Calculated properties

Crystal  Space group  Case  Functional  Remark  Result
tetragonal Co$_{3}$Pt$_{2}$Ni$_{3}$  P-4m2  (001) in-plane biaxial strain of -0.8%  SevenNet-l3i5 (machine-learned potential)  -  V/N 12.0 Å³ per atom
orthorhombic NiMn  Amm2  at 5 GPa  GGA-PBEsol  -  net magnetic moment μ 0.00 μB per atom
HfZr2Se6  Immm  -  MACE-MPA-0 (machine-learned potential)  doubtful: it relaxed to a cell whose proportions differ from the given one's by over 8%  ΔH$_{f}$ -1.04 eV atom⁻¹
trigonal InGaN$_{2}$  P3m1  applied [0001]–[1-100] shear of +1.2%  PW91  -  conduction-band effective mass 0.06 m_0
trigonal B$_{6}$NP$_{3}$Sb$_{2}$  P3m1  -  r²SCAN  -  ΔH$_{f}$ 0.13 eV atom⁻¹
CuAu-ordered AlInAs2  P-4m2  +0.8% uniaxial strain along [110]  PET-OMAD-S (machine-learned potential)  -  V/N 25.5 Å³ per atom
monoclinic GeSiO$_{4}$  P2/c  (001)-plane biaxial strain: +2%, cell clamped out of plane  PET-OMAD-S (machine-learned potential)  -  E(ε) − E(0) 12.20 meV/atom; mean in-plane stress σ$_{∥}$ (positive = tensile) 10.97 GPa
cubic Mg$_{4}$ZrN$_{4}$  P-43m  (001) in-plane biaxial strain of +1.5%  GGA-PBE  -  static k value 12.8
trigonal Fe$_{2}$PdMn  P3m1  (0001) in-plane biaxial strain of +1%  GGA-PBEsol  not the ground state; doubtful  net magnetic moment μ 0.50 μB per atom
half-Heusler DyPtBi  -  -  GGA-PBEsol  -  Debye temperature derived from elastic moduli 198.7 K
SnSi4Ge5  Cm  +1.5% uniaxial strain along [001]  GGA-PBE  -  first-shell Si bond distance (max.) 2.463 Å; mean ε$_{trans}$ -0.221 %
rhombohedral WTi$_{4}$C$_{5}$  R-3m  (0001) in-plane biaxial strain of -2.25%  GGA-PBEsol  -  ε$_{zz}$ (z normal to the (0001) plane) 1.411 %